* fluorinated (-111) face of monoclinic-phase HfO2 carrying 18.3 fluorine atoms per square nanometer, surface Hf atom (bonded to 4 F and 4 O; 2.2 Å below the adsorbate-free surface's top heavy atom) beside intact adsorbed SiH2(NHtBu)2, adsorbate coverage of 0.76 per nm²: r²SCAN ΔSCF on r²SCAN+rVV10 geometries (remark: its lab check passed, but had no case like this; the surface is metastable, as it has a lower form; its calibration, in a metal, may not carry over; a bond of the surface opens; less sure, as electrons probably drifted into a level that the hole pulls down; less sure for a transition metal in a compound) EB(Hf 4f7/2) (adsorbate-free surface E_vac = 0, calibrated to one experimental line) 24.70 eV